Calculated properties

rev-vdW-DF2 run on MoOBr3 on Mo(110) with 8.9 preadsorbed C atoms per nm², 1.12 nm² cell (remark: the surface itself rearranges; an adsorbed state may be short-lived; the layer has a lower arrangement that the search missed; may include a further rebuilding of the surface) finished: shortest bond from adsorbate Mo to surface Mo = 2.41 Å, minimum bond length from adsorbed-species bromine to surface molybdenum = 2.68 Å, minimum bond length from adsorbed-species oxygen to surface molybdenum = 2.07 Å, r_max(Mo–Br), adsorbate-internal bonds = 2.79 Å, Mo–O bond length in the adsorbate = 2.09 Å